Task: estimate the PBE+D3(BJ) result for SSe3TaW (P3m1).
Answer: density of states within about 0.2 eV of the Fermi level 0.443 states/eV per atom, shear modulus (Hill average) 36.35 GPa, Young's modulus (Hill average) 89.78 GPa, elastic constant C11 188.2 GPa, elastic constant C12 46.44 GPa and elastic constant C13 10.88 GPa

Task: estimate the PBE+U result for BiCo2NaO6 (P4mm).
Answer: net moment 0.00 μB per atom

Task: estimate the LAK result for MgTe2Zn (P3m1).
Answer: volume 32.5 Å³ per atom

Q: What does DFT-PBE give for Ge5Se2SnTe4 (Cm) (ε_[001] = +2%, uniaxial)?
A: The volume is 27.9 Å³ per atom.